Pt3Ni4Co (space group P4/mmm, No. 123) was studied in r2SCAN, where its bulk modulus equals 230 GPa.
Within r2SCAN, strontium selenate (SrSeO4) (space group P2_1/c, No. 14) is found to have an electrons per atom (filled shells, Se 4p) of 1.4, a band centre from the valence band top (filled shells, Se 4p) of -5.02 eV, an electrons per atom (filled shells, O 2p) of 4.9 and a band centre from the valence band top (filled shells, O 2p) of -1.91 eV.
Sr3In9Ge2 (space group Immm) was studied in r2SCAN, where its wavelength (dip in reflectance) equals 610 nm and its reflectance (dip in reflectance) equals 62 %.
Within r2SCAN, NpLa2S5 (space group Pnma, No. 62) is found to have a sizes of spin moments (with spin-orbit coupling, Np) of 2.77 μB.
NiBO3 (space group R-3c) was studied in r²SCAN+U, where its magnetic moment equals 0.20 μB/atom.
Within r2SCAN, Y2InAl (space group P4/mmm) is found to have a states at the Fermi level per eV per atom of its element (Y 4d) of 0.57, a states at the Fermi level per eV per atom of its element (In 5s) of 0.046, a states at the Fermi level per eV per atom of its element (In 5p) of 0.17 and a states at the Fermi level per eV per atom of its element (Al 3p) of 0.14.
Within r²SCAN+rVV10, C13H16N2O5 (space group P-1, No. 2) is found to have a mean Bader basin volume (C) of 8.7 Å³, a mean Bader basin volume (H) of 6.0 Å³, a mean Bader basin volume (O) of 16.0 Å³ and a mean Bader basin volume (N) of 9.6 Å³.
SnAlSr2Te5 (space group Cmc2_1, No. 36) was studied in r²SCAN+rVV10, where its resistivity times mean free path along worst axis equals 352 ×10⁻¹⁶ Ω m².
Within r2SCAN, InZn2Y6 (space group Immm, No. 71) is found to have a unscreened plasma energy of free electrons of 1.58 eV, a least unscreened plasma energy over polarisations of 1.26 eV, a lowest plasmon of 12.41 eV, a plasmonic quality −ε1/ε2 at 633 nm of 0.46, a sunlight absorbed by an opaque piece of 43 % and a daylight through a 10 nm film of 37 %.
Within r²SCAN+rVV10, HgSbAs (space group R3m) is found to have a colour CIELAB (L*) of 76, a colour CIELAB (a*) of -2, a colour CIELAB (b*) of -6 and a colour CIELAB (C*) of 6.
Within r2SCAN, La4Zn2Al (space group R-3m) is found to have an electrons per atom (filled shells, Al 3p) of 2.1 and a band centre from the Fermi level (filled shells, Al 3p) of -1.43 eV.
Within r²SCAN+rVV10, CaLa3Y2Se6 (space group C2/m) is found to have a calculated band gap of 0.00 eV.
Within r²SCAN+rVV10, CsLiAg2Br4 (space group I222) is found to have an energy above hull of 38 meV/atom, a cohesive energy of 2.96 eV/atom and a density of 4.59 g/cm³.
Y3AsO6 (space group Cmc2_1, No. 36) was studied in r2SCAN, where its nearest neighbours (As–O) equals 1.79 Å and its nearest neighbours (Y–O) equals 2.14 Å.
C28H26CuN4O10 (space group P-1) was studied in r²SCAN+rVV10, where its site moments (Cu) equals 0.67 μB.
Al3MnMg2S8 (space group R-3m, No. 166) was studied in r2SCAN, where its elastic constant (C11) equals 144 GPa, its elastic constant (C12) equals 60.1 GPa, its elastic constant (C13) equals 48.8 GPa, its elastic constant (C33) equals 156 GPa, its elastic constant (C44) equals 19.0 GPa and its elastic constant (C14) equals 21.7 GPa.
Al4PdBa (space group Cmcm, No. 63) was studied in r2SCAN, where its states at the Fermi level equals 0.32 per eV per atom.
Within r²SCAN+rVV10, Ge3As2P (space group C2/m, No. 12) is found to have an electron effective mass of 0.40 m_e.
La6As2Te3S (space group C2/m, No. 12) was studied in r²SCAN+rVV10, where its interband ε2 (0.5 eV) equals 37, its interband ε2 (0.75 eV) equals 19, its interband ε2 (1 eV) equals 12, its interband ε2 (1.25 eV) equals 4.6, its interband ε2 (1.5 eV) equals 2.4 and its interband ε2 (2 eV) equals 2.0.
Within r2SCAN, Pt5InSb (space group P4/mmm) is found to have a mean Bader charge (Pt) of -0.42 e, a mean Bader charge (In) of 1.17 e and a mean Bader charge (Sb) of 0.94 e.
Within r²SCAN+rVV10, ZrLi3Cl7 (space group Cm, No. 8) is found to have a mean Bader charge (Li) of 0.90 e, a mean Bader charge (Zr) of 2.46 e and a mean Bader charge (Cl) of -0.74 e.
SnBeAsP (space group I2_12_12_1, No. 24) was studied in r2SCAN, where its field gradient Vzz (As) equals -20.1 ×10²¹ V/m², its field gradient's asymmetry (As) equals 0.43, its quadrupole coupling size (As) equals 151 MHz, its highest NQR line (As) equals 78.0 MHz, its field gradient Vzz (P) equals -8.06 ×10²¹ V/m² and its field gradient's asymmetry (P) equals 0.49.
Al2Pd3Ba (space group P6/mmm, No. 191) was studied in r2SCAN, where its unscreened plasma energy of free electrons equals 4.66 eV, its least unscreened plasma energy over polarisations equals 2.46 eV, its lowest plasmon equals 16.54 eV, its plasmonic quality −ε1/ε2 at 633 nm equals 0.79, its sunlight absorbed by an opaque piece equals 37 % and its daylight through a 10 nm film equals 41 %.
Within r2SCAN, Al15Au3Cu2La5 (space group I4mm, No. 107) is found to have a shear modulus of 55.3 GPa, a Young's modulus of 137 GPa, a Poisson ratio of 0.24, a density of 5.93 g/cm³, a hydrostatic bulk modulus of 89.1 GPa and a universal anisotropy index of 0.24.
Within r2SCAN, ZnPdCa (space group Pnma, No. 62) is found to have a volume of 19.9 Å³/atom.
Within r2SCAN, Ag5LaSr4 (space group P4/mmm, No. 123) is found to have a mean Bader charge (Sr) of 1.29 e, a mean Bader charge (La) of 1.33 e and a mean Bader charge (Ag) of -1.30 e.
CrMnLi2Se4 (space group P2/m, No. 10) was studied in r2SCAN, where its site moments (Mn) equals 3.99 μB and its site moments (Cr) equals 2.93 μB.
Within r²SCAN+rVV10, La3AsSe6 (space group Cmc21) is found to have a nearest neighbours (As–Se) of 2.42 Å and a nearest neighbours (La–Se) of 2.95 Å.
BiLa3NTe (space group P2_1/m, No. 11) was studied in r²SCAN+rVV10, where its electrons per atom (filled shells, Te 5p) equals 4.4 and its band centre from the Fermi level (filled shells, Te 5p) equals -3.83 eV.
Within r2SCAN, Pd9VY2 (space group P4/mmm, No. 123) is found to have a mean Bader basin volume (Y) of 13.1 Å³, a mean Bader basin volume (V) of 10.3 Å³ and a mean Bader basin volume (Pd) of 17.6 Å³.
Within r2SCAN, YGeSe (space group P4/nmm, No. 129) is found to have a mean Bader basin volume (Y) of 15.0 Å³, a mean Bader basin volume (Ge) of 24.1 Å³ and a mean Bader basin volume (Se) of 28.6 Å³.
Within r2SCAN, RaSiO2(OH)2 (space group P21/c) is found to have a volume of 13.0 Å³/atom.